Calculated properties

With r²SCAN, we obtain for a Zn vacancy paired with substitutional Al on the Ga site in indium gallium zinc oxide (InGaZnO4) in P2/m (with its cations ordered, net spin 1 μB at charge +1 and 0 μB at charge 0) (remark: one charge is never the lowest (negative U); the spin is unsure; from an extrapolated curve; such barriers missed their lab check, and real ones can be far lower) a classical e⁻ capture barrier (CCD curve crossing, q_initial = +1) of 0.01 eV, a Marcus barrier for electron capture in charge state +1 of 0.06 eV, a classical activation energy for hole capture at charge 0, from the CC diagram of 0.07 eV and a Marcus-theory energy barrier to hole capture, initial charge 0 of 0.11 eV. Calculations on substitutional La on the Zr site in hafnium zirconate (HfZrO4) in Pc (net spin 1 μB at charge 0 and 0 μB at charge -1) with r²SCAN (remark: the same atoms are lower as another defect; the host also self-traps holes; from an extrapolated curve; such barriers missed their lab check, and real ones can be far lower) yield a classical activation energy for hole capture at charge -1, from the CC diagram of 0.12 eV and a Marcus-theory energy barrier to hole capture, initial charge -1 of 0.17 eV. Calculations on substitutional Ni on the Sn site in rutile tin(IV) oxide in P42/mnm (net spin 0 μB at charge 0 and 1 μB at charge -1, in a metastable form at charge -1) with HISS (remark: a lower electronic state was found; from an extrapolated curve; such barriers missed their lab check, and real ones can be far lower) yield a classical e⁻ capture barrier (CCD curve crossing, q_initial = 0) of 0.50 eV. With DD-r²SCAN, we obtain for Mo on Al's site in alpha-Al2O3 in R-3c (net spin 1 μB at charge -2 and 0 μB at charge -3) (remark: such barriers missed their lab check, and real ones can be far lower) a classical e⁻ capture barrier (CCD curve crossing, q_initial = -2) of 0.01 eV and a Marcus barrier for electron capture in charge state -2 of 0.01 eV. Calculations on Te on O's site in bixbyite In2O3 in Ia-3 (net spin 0 μB at charge +4 and 1 μB at charge +3) with HISS (remark: it has rearranged away from the named sites; one charge is never the lowest (negative U); the host also self-traps holes; such barriers missed their lab check, and real ones can be far lower) yield a classical activation energy for hole capture at charge +3, from the CC diagram of 0.37 eV. Calculations on a Si vacancy paired with substitutional vanadium on the Si site in 4H-carborundum in P63mc (on the hexagonal site of Si and the quasi-cubic site of Si, net spin 0 μB at charge +1 and 1 μB at charge 0, in a metastable form at charge +1) with HISS (remark: the same atoms are lower as another defect; the spin is unsure; may be a broken-symmetry spin state; a lower electronic state was found; such barriers missed their lab check, and real ones can be far lower) yield a classical activation energy for hole capture at charge 0, from the CC diagram of 0.04 eV and a Marcus-theory energy barrier to hole capture, initial charge 0 of 0.04 eV. Calculations on substitutional Bi on the Ga site in gallium monoarsenide (GaAs) (net spin 1 μB at charge +1 and 0 μB at charge 0) with HSE06 (remark: such barriers missed their lab check, and real ones can be far lower) yield a classical e⁻ capture barrier (CCD curve crossing, q_initial = +1) of 0.50 eV, a Marcus barrier for electron capture in charge state +1 of 0.52 eV, a classical activation energy for hole capture at charge 0, from the CC diagram of 1.30 eV and a Marcus-theory energy barrier to hole capture, initial charge 0 of 1.06 eV. With HSE06, we obtain for the O self-interstitial in hexagonal lanthanum(III) oxide in P-3m1 (net spin 1 μB at charge -1 and 0 μB at charge -2) (remark: one charge is never the lowest (negative U); the carrier changes its orbital on the way; such barriers missed their lab check, and real ones can be far lower) a classical e⁻ capture barrier (CCD curve crossing, q_initial = -1) of 0.89 eV and a Marcus barrier for electron capture in charge state -1 of 1.13 eV. With r²SCAN, we obtain for an Al vacancy paired with substitutional Mg on the Al site in aluminium nitride (AlN) (net spin 2 μB at charge -2 and 1 μB at charge -3) (remark: the pair isn't bound at some charges; from an extrapolated curve; such barriers missed their lab check, and real ones can be far lower) a classical e⁻ capture barrier (CCD curve crossing, q_initial = -2) of 1.46 eV. Calculations on a Ga vacancy paired with substitutional Mg on the Ga site in gallium mononitride (GaN) (net spin 0 μB at charge 0 and 1 μB at charge -1, in a metastable form at charge -1) with r²SCAN (remark: the spin is unsure; a lower electronic state was found; such barriers missed their lab check, and real ones can be far lower) yield a classical e⁻ capture barrier (CCD curve crossing, q_initial = 0) of 0.01 eV, a Marcus barrier for electron capture in charge state 0 of 0.02 eV, a classical activation energy for hole capture at charge -1, from the CC diagram of 0.14 eV and a Marcus-theory energy barrier to hole capture, initial charge -1 of 0.05 eV. Calculations on Si on Hf's site next to Si on Hf's site in monoclinic HfO2 in P21/c (net spin 1 μB at charge +1 and 0 μB at charge 0) with r²SCAN (remark: from an extrapolated curve; such barriers missed their lab check, and real ones can be far lower) yield a classical e⁻ capture barrier (CCD curve crossing, q_initial = +1) of 0.98 eV and a Marcus barrier for electron capture in charge state +1 of 1.83 eV. With HISS, we obtain for the F interstitial paired with substitutional Pt in elemental silicon (Si) (net spin 0 μB at charge +1 and 1 μB at charge 0, in a metastable form at charge 0) (remark: it has rearranged away from the named sites; from an extrapolated curve; such barriers missed their lab check, and real ones can be far lower) a classical e⁻ capture barrier (CCD curve crossing, q_initial = +1) of 0.25 eV.